DFT results

At the HISS level, Ge on Si's site next to Si on C's site in 4H-SiC (space group P63mc) (on the hexagonal site of Si and the quasi-cubic site of C, net spin 1 μB at charge +1 and 0 μB at charge 0) (remark: the same atoms are lower as another defect) shows a configuration coordinate displacement ΔQ for the +1/0 transition of 0.81 amu^½ Å and a ΔR<sub>max</sub> between charge states +1 and 0 of 0.06 angstrom. At the PBEsol on rescaled r2SCAN geometries level, the Al-O pair (Al on W's site and interstitial O) in W (space group Im-3m) (108-site supercell) (remark: not checked against measurements; the interaction reaches far, so further shells and periodic images may matter; only an order of magnitude, with no vibrational entropy) shows a log10 of the equilibrium association constant K = [XY]/([X][Y]) in dilute solution at 100 °C (pair and free-solute concentrations per host atom) of 17.7 and a log10 of the equilibrium association constant K = [XY]/([X][Y]) in dilute solution at 400 °C (pair and free-solute concentrations per host atom) of 9.8. At the r2SCAN + harmonic transition-state theory level, a threefold-coordinated Ge atom with one dangling bond and three Ge neighbours, near the interface between GeO<sub>2</sub> and Ge(111) (0.9 Å into the Ge from interface 2, total charge 0, reaction: Ge• + H2 → Ge-H + H) (remark: one path at one site in one model; the released atom ends up bonded, not free; only H's modes are counted; no tunnelling; not checked against measurements) shows a deuterium kinetic isotope effect (k<sub>H</sub>/k<sub>D</sub>) on the forward rate constant at 125 °C of 4.8, a deuterium kinetic isotope effect (k<sub>H</sub>/k<sub>D</sub>) on the forward rate constant at 400 °C of 2.9, a ratio of reverse rate constants for H and D, k<sub>r</sub>(H)/k<sub>r</sub>(D), at 125 °C of 4.1 and a ratio of reverse rate constants for H and D, k<sub>r</sub>(H)/k<sub>r</sub>(D), at 400 °C of 2.2. At the DFT (r2SCAN) level, an O atom (bonded to 3 In; 3.11 Å from the defect) at interstitial H (charge -1; as H on metal; nearest metals Zn at 1.6 Å, Zn at 2.2 Å, Zn at 2.7 Å, In at 2.8 Å and Zn at 3.0 Å) in amorphous In-Zn oxide (In:Zn = 2:1) (remark: not checked against measurements; a learned potential made the glass; usually not the lowest form at this charge; includes a lasting rearrangement of the glass; without the cell's charged background, about 0.2 eV higher per unit of positive charge; with the core hole its sign may differ) shows an initial-state O 1s core-level binding energy shift relative to the O average in the defect-free film of -0.37 eV and a ΔE<sub>B</sub>(O 1s, initial state) with respect to the same site in the defect-free cell of 0.09 eV. At the ωB97X-D3(BJ) level, the gas-phase ligand exchange RuOF4 + TiCl4 → RuOClF3 + TiCl3F shows a Δ<sub>r</sub>S(298 K, 1 bar) of 23.0 J/(mol K) and a zero-point vibrational energy contribution to the heat of reaction of -0.3 kJ/mol. At the r2SCAN+rVV10 level, a substrate-free ZrO<sub>2</sub> film with a thickness of 6 cation layers, cut parallel to the (001) plane of the polar Pca21 crystal (polar axis c, 1×2 cell, with 2 × (OH⁻ added on the positive face and H⁺ added on the negative face), doped with 1 N for O and 1 F for O per 53 Å² cell, dopants in the outermost cation layer at the polarization's positive face) (remark: not checked against measurements; includes a lasting rearrangement of the host) shows a shortest interatomic distance between N and F of 2.95 angstrom and a mean change of the bond vectors well away from the dopants of 0.00 angstrom. According to r2SCAN+rVV10//rev-vdW-DF2, the splitting of adsorbed H<sub>2</sub> into 2 adsorbed hydrogen atoms on the iridium (111) surface carrying 2.9 PF<sub>3</sub> species per square nanometer (1.03 nm² cell) (remark: the same calculation in rev-vdW-DF2 missed its lab check on clean surfaces' barriers; a stray imaginary mode, so a lower structure may lie near; the saddle is mainly another motion than the bond's breaking) has a forward barrier E<sub>a</sub>,fwd, referenced to the adsorbed reactant of 0.05 eV, a reverse barrier height, E<sub>b</sub>,rev, from products at infinite separation on the surface of 1.11 eV and an E<sub>TS</sub> − E(gas-phase reactant) of -0.05 eV. According to DFT (r2SCAN), a Ga atom (neighbours O at 1.83, 1.83 and 1.84 Å; H at 1.60 Å; nearest metal Ga at 3.10 Å; 1.6 Å from the defect) at an O vacancy holding one H (charge +1; as H on metal; the missing O was bonded to 1 In and 2 Ga; nearest metals Ga at 1.7 Å, In at 2.0 Å, Ga at 2.6 Å, Ga at 3.3 Å and In at 3.4 Å) in a-In-Ga-O (cation ratio In:Ga = 1:2) (remark: such values missed their lab check; a learned potential made the glass) has a nuclear quadrupole coupling constant C_Q of ⁷¹Ga of -9.7 MHz and an asymmetry η<sub>Q</sub> of the quadrupole coupling tensor of 0.45. According to rev-vdW-DF2, the band of the Si-O stretch of OH bonded to Si (mixed with the motion of the slab's own bonds; 3 modes per cell) at the reacting site after the step Hf-O-H* + ZnEt2 → Hf-O-ZnEt* + C2H6 (earlier: HfCl4 binds at O-H and loses Cl as HCl, then H2O replaces the grafted group's Cl with OH, releasing HCl (three times)) on α-cristobalite SiO<sub>2</sub>(101) slab bearing 4.9 single silanols (≡Si-OH) per square nanometer of surface (1.6 nm² cell) (remark: not checked against measurements; the product may have lower forms) has an IR intensity per cell with the field normal to the surface of 52 km/mol. At the ωB97X-D3(BJ) level, gaseous In(OH)(Me-amd)2⁺ (doublet, cation of: bis(N,N'-dimethylacetamidinato)(hydroxo)indium) shows a q<sub>Hirshfeld</sub>(In) of 0.70 e, a Hirshfeld charge of the hydroxo ligand of -0.29 e, a least positive Hirshfeld charge on one N,N'-dimethylacetamidinato ligand of 0.01 e, a most positive Hirshfeld charge on one N,N'-dimethylacetamidinato ligand of 0.57 e, a Hirshfeld spin on In of 0.01 and a Hirshfeld spin on the coordinated OH group of 0.00. According to ωB97M-V//ωB97X-D3(BJ), the gas-phase ligand exchange TiHCpCl2 + BH3 → TiH2CpCl + BH2Cl (remark: not checked against measurements) has a Δ<sub>r</sub>H(298 K) of 87.1 kJ/mol, a reaction free energy ΔG at 100 °C and 1 bar of 79.2 kJ/mol, a reaction free energy ΔG at 200 °C and 1 bar of 77.0 kJ/mol, a reaction free energy ΔG at 300 °C and 1 bar of 74.9 kJ/mol and a reaction free energy ΔG at 400 °C and 1 bar of 72.6 kJ/mol. According to LAK on r2SCAN geometries, a Ga atom (bonded to 5 O; 3.51 Å from the defect) at interstitial H (charge -1; as H on metal; nearest metals Ga at 1.5 Å, Zn at 2.0 Å, Ga at 3.0 Å, Ga at 3.3 Å and Ga at 3.3 Å) in amorphous Ga-Zn oxide (Ga:Zn = 5:1) (remark: such values missed their lab check; a learned potential made the glass; usually not the lowest form at this charge; includes a lasting rearrangement of the glass) has a nuclear quadrupole coupling constant C_Q of ⁷¹Ga of 7.4 MHz.